Cs2NaInI4 [P2/m], +1% biaxial strain in the (001) plane
functional: r²SCAN
calculated band gap: 3.02 eV

LaMgSn$_2$ [P4/mmm]
functional: SCAN
V/N: 26.7 Å³ per atom

InNaSe$_3$Zr [P2$_1$/m]
functional: PET-OMat-S (machine-learned potential)
V/N: 26.3 Å³ per atom

YAgAs [P-6m2], on the lattice of YPdAs
functional: LDA
DOS within ~0.2 eV of E$_F$: 0.519 states/eV per atom
average v$_F$: 4.674 10⁵ m/s

Ba$_2$BiO$_6$Os [R$\bar{3}$], -1.5% axial strain in the [1$\bar{1}$00] direction
functional: r2SCAN+D3(BJ)
remark: not the ground state
largest local magnetic moment (spin contribution): 1.622 Bohr magnetons

S$_2$Sc$_3$ [R$\bar{3}$m], under +6.75% shear between [11$\bar{2}$0] and [0001]
functional: PET-OMat-S (machine-learned potential)
remark: without LO-TO splitting
highest phonon wavenumber at q = 0 (without LO–TO splitting): 352 cm⁻¹

LiSrCuF6 [P312]
functional: PBEsol
ΔH$_f$: -2.60 eV/atom

CaLaAu2As2 [P-3m1]
functional: r2SCAN-L
DOS within ~0.2 eV of E$_F$: 0.418 states/eV per atom